First-principles data

Formula & Case & Functional & Remark & Result \\
\hline
interstitial N in a stack of monoclinic HfO2(010) between Mo(110) electrodes with 5.6 more O per nm² & 1.2 Å from the electrode's outer plane at interface 1, 9.4×10¹³ per cm² & HSE & one site in one model; includes another atom's leaving its site; not checked against measurements & E_f at the electrode's EF (N2 molecule reference) -1.84 eV \\
calcium-doped HfO2 in the polar Pca2_1 phase, Ca on 3.12% of cation sites with compensating V_O on 1.56% of O sites & (001) film at 0% biaxial strain, one quasi-random Hf31CaO63 cell, single domain, axis 1 the long one and 3 along the polarization as counted from fluorite & r²SCAN & not checked against measurements & piezoelectric coefficient e33 -1.17 C/m²; piezoelectric coefficient e31 -1.61 C/m²; piezoelectric coefficient e32 -1.43 C/m²; piezoelectric coefficient e15 -0.26 C/m²; piezoelectric coefficient e24 0.57 C/m² \\
amorphous HfO2 with 6.7 OH per nm² & reaction O-H* + PH2(tBu) → O-PH(tBu)* + H2 (PH2(tBu) = (tert-butyl)phosphine), 1.19 nm² cell & ωB97M-V//r2SCAN+rVV10 & r2SCAN+rVV10 missed its lab check on barriers; one patch of a glass that a learned potential made; other bonds change too & activation energy Ea referenced to the adsorbed state 2.37 eV; apparent activation energy relative to the separated reactants 1.30 eV \\
single Mg atom on suspended single-layer 1T-HfS2 with one V_S in the top face & - & rev-vdW-DF2 on r2SCAN+rVV10 geometries & not checked against measurements; may not be converged; assumes that the spin changes freely & permeation barrier through the sheet from the upper side, relative to the adsorption site where the atom lands 2.90 eV; ΔE‡ for upward passage through the sheet, relative to the landing site on the lower face 2.21 eV \\
the product complex of the gas-phase ligand exchange HfF4 + SiH2Cl2 → HfClF3 + SiH2ClF & singlet & ωB97X-D3(BJ) & - & Si–F distance (bond formed in the reaction) 1.64 angstrom; MBO(Si–F) for the bond formed during the reaction 0.88 \\
aqueous conversion of [Mn(NH3)(H2O)6]²⁺ (pentagonal bipyramidal, sextet) to [Mn(NH3)(H2O)4]²⁺ (trigonal bipyramidal, sextet) & balanced by liquid water & r2SCAN-D4/SMD//B3LYP-D4 with no outer waters & not checked against measurements & Gibbs energy change under standard-state conditions at 25 °C -6.4 kJ/mol \\
Si–H bond-breaking reaction of the model silicon cluster Si(SiH3)(OH)2-H with OH⁻ in water & 3 further explicit waters, etchant at 1 mol/L, associative path & ωB97M-V/C-PCM//B3LYP-D4 & this method missed its lab check & free energy of activation ΔG_act (25 °C, max. rise from reactants or any prior minimum) 39.0 kJ/mol; log10(k_Eyring/s⁻¹) per bond at 25 °C with 1 mol/L etchant 6.0 \\
gas-phase DEA process e⁻ + Si(SiCl3) → Si + SiCl3⁻ & - & r2SCAN-D4//ωB97X-D3(BJ) & not checked against measurements & 0 K thermochemical threshold energy 0.02 eV \\